Within HISS, VRh [Cmmm] is found to have an average DOS within approximately ±0.2 eV of the Fermi level of 0.218 states/eV per atom and a mean Fermi velocity ⟨v$_{F}$⟩ of 4.446 10⁵ m/s.